DFT results

compound, symmetry, theory, theoretical min. direct gap [eV]
Hf2TiSiC4, P3m1, HSE06, 1.806